Calculated properties

Q: What does ωB97M-V//PBE0-D3(BJ) give for the gas-phase reaction TaI4 → TaI3 + I (remark: not checked against measurements)?
A: The reaction enthalpy at 298 K is 279.9 kJ/mol.

Task: estimate the PBE0-D3(BJ)//ωB97X-D3(BJ) result for the ligand-exchange pathway from BCl3 + SiH4 to BHCl2 + SiH3Cl in the gas phase (remark: not checked against measurements).
Answer: reaction enthalpy at 298 K -10.8 kJ/mol

Q: What does rev-vdW-DF2//PBE0-D3(BJ) give for the gas-phase reaction Co(CH2CHCH2)(CO)3 → Co(CO)3 + CH2CHCH2 (remark: not checked against measurements)?
A: The reaction enthalpy at 298 K is 272.9 kJ/mol.

Task: estimate the PBE0-D3(BJ)//ωB97X-D3(BJ) result for the silylation channel of the gas-phase MoF6 + Si2H6 reaction leading to Mo(SiH3)F5 + SiH3F (remark: not checked against measurements).
Answer: reaction enthalpy at 298 K -33.1 kJ/mol